First-principles data

compound; symmetry; system; functional; result
Ru2Co2Ni; No. 10; (001)-plane biaxial strain: -2%; r2SCAN; "longest Co–neighbour distance in the first coordination sphere 2.641 angstrom; lattice strain Δd/d0 of the (001) planes 1.215 %"
Co2Fe; No. 15; under uniaxial strain of +1.2% in the [010] direction; PBEsol; "longest Co–neighbour distance in the first coordination sphere 2.531 angstrom; average strain perpendicular to the loading direction -0.416 %"
Y2CoRu3P4; No. 21; (001)-plane biaxial strain: -1%; r2SCAN; "longest Co–neighbour distance in the first coordination sphere 2.284 angstrom; lattice strain Δd/d0 of the (001) planes 0.535 %"
L12 Ni3Co; -; (001)-plane biaxial strain: +1.6%; r2SCAN; longest Co–neighbour distance in the first coordination sphere 2.506 angstrom
Ca3CoC4; No. 12; (100)-plane biaxial strain: +1%; r2SCAN; "longest Co–neighbour distance in the first coordination sphere 1.801 angstrom; lattice strain Δd/d0 of the (100) planes -0.995 %"
Mo2RhCo; No. 47; -; r2SCAN; longest Co–neighbour distance in the first coordination sphere 2.685 angstrom